- InGa5N6(100) slab (C2), d_slab = 4.9 Å: HSE06 E_surf 1.89 J/m2
- Ca4Au2Ge(10-11) slab (R-3m), d_slab = 12.9 Å: r²SCAN E_surf 0.73 J/m2
- RhCo4(110) slab (I4/mmm), d_slab = 5.4 Å: MACE-MPA-0 (machine-learned potential) E_surf 2.41 J/m2
- Ta2W3Mo4(11-20) slab (P-3m1), d_slab = 8.9 Å: r²SCAN E_surf 3.20 J/m2
- La2Y4Sn3O2(101) slab (I4/mmm), d_slab = 9.1 Å: r2SCAN+rVV10 E_surf 1.16 J/m2
- PbSnS2(010) slab (C2/m), d_slab = 12.3 Å: WC (remark: doubtful: it includes the strain energy of another functional's geometry) E_surf 0.50 J/m2
- YZnSbO(100) slab (P4/nmm), d_slab = 8.1 Å: PBEsol E_surf 0.80 J/m2
- Pb4CdS5 (Immm), (010) surface, 11.7 Å film: HSE06 E_surf 0.11 J/m2
- uranium oxyselenide(100) slab (P4/nmm), d_slab = 7.6 Å: PET-OMat-S (machine-learned potential) E_surf 0.74 J/m2
- tantalum mononitride(110) slab (I41md), d_slab = 9.2 Å: r²SCAN E_surf 3.19 J/m2
- CsMgBi(100) slab (P4/nmm), d_slab = 7.5 Å: r²SCAN E_surf 0.36 J/m2
- Rb2TeCl2Br4 (I4/m), (101) surface, 6.1 Å film: r²SCAN E_surf 0.07 J/m2